GaAlSb₂ [P4̄m2], Pb_Al defect, alloy with ordered site occupancies / DD-RSH-CAM (remark: this method missed its lab check) / maximum stable charge state: 1 e / lowest stable defect charge state: 0.00 e
InAl₃As₄ [P4̄3m], Mg_In defect, alloy with ordered site occupancies / DD-RSH-CAM (remark: this method missed its lab check) / maximum stable charge state: 0.00 e / lowest stable defect charge state: -1 e
BiSbTe₃ [P2/m], Crᵢ defect, alloy with ordered site occupancies / DD-RSH-CAM (remark: a lower state may be missing; a charge may not be stable; a further charge may be stable; this method missed its lab check) / maximum stable charge state: 2 e
Bi3SbTe6 [R-3m], F on Te's site, an ordered alloy, on the 3a site with 6 Bi neighbours at a mean 3.26 Å / DD-RSH-CAM (remark: a charge may not be stable; a further charge may be stable; this method missed its lab check) / maximum stable charge state: 1 e / lowest stable defect charge state: -1 e
B1 PbSe, Au_Pb defect / HSE06 (remark: this method missed its lab check) / maximum stable charge state: 0.00 e / lowest stable defect charge state: -1 e
HfZrO₄ [P1̄], Ag_Zr defect, alloy with ordered site occupancies / r2SCAN with HSE06 band edges (remark: a further charge may be stable) / maximum stable charge state: 1 e / lowest stable defect charge state: -3 e
Ga₇AlAs₈ [F4̄3m], Pb_Al defect, alloy with ordered site occupancies / r2SCAN with HSE06 band edges (remark: this method missed its lab check) / maximum stable charge state: 1 e / lowest stable defect charge state: 0.00 e
InAl₃P₄ [P4̄3m], Rh_Al defect, alloy with ordered site occupancies / r2SCAN with HSE06 band edges (remark: a charge may not be stable) / maximum stable charge state: 2 e